According to DFT-r2SCAN, N migration by the interstitial mechanism in IrSi (Pnma) (at the highest saddle for diffusion in three dimensions, N next to 1 Si and 1 Ir, host Si displaced off the lattice sites) has a minimum N-Si distance of 1.65 angstrom, a minimum N-Ir distance of 1.90 angstrom, a N offset from the closest perfect-lattice Si position (a vacancy) of 0.81 angstrom and a nitrogen hopping distance of 1.60 angstrom.
According to DFT-r2SCAN, N at the asymmetric 60° grain boundary (-9 3 4)/(-5 -1 20) in C11b MoSi2 (lowest arrangement found, 3.32 solute atoms per nm²) (remark: the solute changed the boundary's structure) has a minimum N-Si distance of 1.74 angstrom and a ⟨V$_{Voronoi}$⟩ of solute N of 10.1 Å³.
According to DFT-r2SCAN, a twinned bicrystal of MnP-type NiSi with nitrogen in the interstices of its (011) twin boundary (1.51 solute atoms per nm²) has a minimum N-Si distance of 1.73 angstrom, a minimum N-Ni distance of 1.93 angstrom, a QTAIM (Bader) atomic charge of the N solute of -1.96 e and a Δδ$_{n}$ (normal expansion, relative to clean GB) of 0.18 angstrom.
At the DFT-r2SCAN level, interstitial N at the (101) twin boundary in C54 TiSi2 (1.24 solute atoms per nm², with a the shortest axis and c the longest) shows a minimum N-Si distance of 1.83 angstrom, a minimum N-Ti distance of 2.09 angstrom, a QTAIM (Bader) atomic charge of the N solute of -2.37 e and a Δδ$_{n}$ (normal expansion, relative to clean GB) of 0.08 angstrom.